DFT results

According to HSE06-D3(BJ)//r2SCAN+rVV10 with a ωB97M-V cluster correction, the etch step (*Ge)2(*SiF)SiF + HF(g) → (*Ge)(*SiF)SiF2 + *GeH (HF breaking the Si-Ge back bond; Ge in place of two of the site's Si neighbours) on F/Si(100)-(2×1) with F-Si-Si-F dimers (1.18 nm² surface cell) (remark: not checked against measurements) has an initial-state adsorption energy E_ad (negative for binding) of -0.34 eV and a ΔE_rxn from isolated reactants to product of -0.61 eV. At the HSE06-D3(BJ)//r2SCAN+rVV10 level, the etch step (*O)2SiF2 + Cl2(g) → (*O)SiClF2 + *OCl (Cl2 breaking the Si-O back bond; once the site has reacted with 1 HF) on a-SiO2 surface with OH coverage of 4.1 nm⁻² (Si site with initial bond lengths Si-F 1.57, 1.58 Å and Si-O 1.61, 1.61 Å, breaking the 1.61 Å bond, 1.45 nm² cell) (remark: not checked against measurements; one patch of a glass that a learned potential made; one site of one small amorphous model; the surface is metastable, as it has a lower form) shows an initial-state adsorption energy E_ad (negative for binding) of -0.36 eV, a ΔE_rxn from isolated reactants to product of 0.95 eV and a reaction energy at the most favourable site found (product relative to separated reactants) of 0.79 eV. At the HSE06-D3(BJ)//r2SCAN+rVV10 with a CCSD(T) cluster correction level, the etch step (*N)2(*NH)Si(SH) + HF(g) → (*N)2(*NH)SiF + H2S(g) (HF replacing SH) on β-Si3N4(0001) slab capped with 6.0 NH2/nm² and 6.0 NH/nm² (1.50 nm² surface cell) (remark: not checked against measurements) shows an initial-state adsorption energy E_ad (negative for binding) of -0.35 eV, a ΔE_rxn with reactants and products at infinite separation of -0.85 eV, a reaction energy from separated reactants to adsorbed products of -1.16 eV and an energy required to desorb the volatile reaction product of 0.30 eV. According to rev-vdW-DF2//r2SCAN+rVV10, the reaction AsH3(g) → AsH2* + H* (dissociative adsorption) at the two atoms of one dimer (bare Si and bare Si) on clean Si(001)-2×1, with one Ge atom in the nearest like top site that isn't bonded to the site (2.36 nm² cell) (remark: not checked against measurements) has a pre-reaction adsorption energy, negative when bound of -0.83 eV and an energy of reaction, from isolated reactants to product of -2.26 eV.